PET-OMat-S (machine-learned potential) predicts that Na substituting for Ta in Ta2GaC MAX phase (P63/mmc) (1 in 16) has an energy of substitution of 2.79 eV. r2SCAN+rVV10 gives S-site Te (4-fold site) in V4MgS8 (F-43m, cubic) (1 in every 32 substituted) an energy of substitution of 1.64 eV.